| Crystal | Space group | Case | Theory | Remark | Result |
|---|---|---|---|---|---|
| Cs4 H5 K1 | - | (112̄0) thin film, about 9 Å thick (on the ordered crystal's own axes) | DFT-PBEsol | - | lattice constant a 7.486 Å; lattice constant b 17.98 Å; height between the outermost atoms 6.671 Å |
| Au1 N1 Sr2 | P2₁/m | - | DFT-PBEsol | without LO-TO splitting | highest zone-center phonon frequency 392 cm-1 |
| Cu4 Ni1 Pt3 | Amm2 | neutral Cu-site vacancy (V_Cu) (next to 7 Cu, 1 Ni and 4 Pt), 32-atom cell, from the pure elements | DFT (r2SCAN) | - | formation energy 1.33 eV |
| Ag3 Al2 La1 | P6/mmm | Zn on the Al site (Zn_Al), 1 in 12 | MACE-MPA-0 (machine-learned potential) | - | substitution energy 0.03 eV |
| Ge1 Mo1 V6 | Pm3̄ | - | DFT (r2SCAN) | - | density of states within about 0.4 eV of the Fermi level 0.878 states/eV per atom |
| In3 S4 | I4₁/amd | Ga on the In site (Ga_In) (6-fold site), 1 in 12 | r²SCAN+D3(BJ)-ATM | - | density of states within about 0.4 eV of the Fermi level 0.300 states/eV per atom |
| Hf5TiN5 | C2/m | (100) surface, 14.1 Å film | HSEsol | doubtful: it includes the strain energy of another functional's geometry | surface energy 3.24 J/m2 |
| Au1 Cu1 V1 | Ama2 | - | PET-OMat-S (machine-learned potential) | - | bulk modulus 119 GPa |
| La2NiS | Cmcm | - | hybrid DFT (HSE06) | doubtful: it includes the strain energy of another functional's geometry | formation energy -1.29 eV/atom |
| In3GaAl4P8 | P3m1 | - | hybrid DFT (HSE06) | - | calculated widest gap near the Fermi level 1.665 eV; calculated gap between filled and empty levels 1.665 eV |
| Ni1 Se4 V2 | C2/m | (0 1 0) slab, 6.7 Å film | DFT (r2SCAN) | - | density of states within about 0.2 eV of the Fermi level 0.842 states/eV per atom |
| TiNi2Te3 | P21/m | Zr substituting for Ti, 1 in 4 | rVV10 | - | density of states within about 0.4 eV of the Fermi level 0.849 states/eV per atom |
| NbRu5 | Cmmm | (100) surface, 5.7 Å film | DFT (r2SCAN) | - | mean distance to the nearest neighbour 2.628 Å; distance between the film's outermost nuclei 3.752 Å; shortest distance between two atoms 2.606 Å |
| HfTiZrNi4Si4 | Imm2 | - | DFT-PBEsol | - | volume 13.4 Å³/atom |
| Lu1 Po6 Rb3 Sc2 | C2/m | - | DFT-PBEsol | doubtful: it relaxed to a cell whose proportions differ from the given one's by over 8% | static dielectric constant 17.7 |
| PtNi2Cu3 | P-6m2 | (11-20) surface, 3.9 Å film | hybrid DFT (HSE06) | doubtful: it includes the strain energy of another functional's geometry | surface energy 1.32 J/m2 |
| Ag2 In1 Sr2 | C2/c | (0 1 0) slab, 9.1 Å film | PET-MAD-S 1.6 (machine-learned potential) | - | surface energy 0.74 J/m2 |
| Ag2 Al1 Ga1 Se4 | Pc | - | PET-OMAD-S (machine-learned potential) | - | formation energy -0.49 eV/atom |
| S6 Sc5 | C2/m | - | DFT (r2SCAN) | - | density of states within about 0.4 eV of the Fermi level 0.392 states/eV per atom |
| Co2 Sc1 Ti1 | Fm3̄m | (1 1 0) slab, 4.3 Å film | DFT (r2SCAN) | doubtful | work function 3.69 eV |
| Cl4 Cs2 Yb1 | I4/mmm | (1 0 0) slab, 10.6 Å film | DFT (r2SCAN) | - | calculated smallest direct gap 0.762 eV |
| TlGeF2Br | P-1 | neutral Tl vacancy, 30-atom cell, from the pure elements | hybrid DFT (HSE06) | doubtful: it includes the strain energy of another functional's geometry | formation energy 2.24 eV |
| Ti6Mo2SiC3 | C2 | neutral Mo vacancy, 24-atom cell, from the pure elements | OFR2 | doubtful: it includes the strain energy of another functional's geometry | formation energy 0.64 eV |
| Bi3 S2 Sb3 Te7 | P1 | two-dimensional structure, 1 layer | rVV10 | - | hole mass (harmonic mean over directions) 0.433 m_e |
| TiPdIn | P-62m | - | DFT (r2SCAN) | - | bulk modulus 133 GPa |
| Mo1 S4 W1 | - | neutral S-on-Mo antisite (S_Mo) in a sheet, 24-atom cell | SCAN+rVV10 | - | electron affinity 5.06 eV |
| Bi1 Cu1 Se1 Te1 | R3̄m | - | rev-vdW-DF2 | - | calculated band gap 0.30 eV |
| Ba1 Ge1 O5 Zr1 | C2/c | neutral Ba-site vacancy (V_Ba), 32-atom cell | DFT (r2SCAN) | - | net spin moment of the cell 2 μB; largest spin moment on one atom 0.469 μB |
| W2Mo | Cmmm | - | hybrid DFT (HSE06) | - | density of states within about 0.4 eV of the Fermi level 0.350 states/eV per atom |
| Ag2 Ba1 Sb2 | P4/nmm | - | DFT-PBEsol | - | lowest optical phonon at the zone centre (negative if imaginary) 19.22 cm⁻¹ |
| diplatinum silicide (Pt₂Si) | P31m | Ir on the Pt site (Ir_Pt) (11-fold site), 1 in 18 | SCAN+rVV10 | - | density of states within about 0.4 eV of the Fermi level 0.238 states/eV per atom |
| Cd4 Hg1 S4 Te1 | Cm | (0 1 0) slab, 8.4 Å film | DFT (LDA) | - | ionization energy 5.87 eV |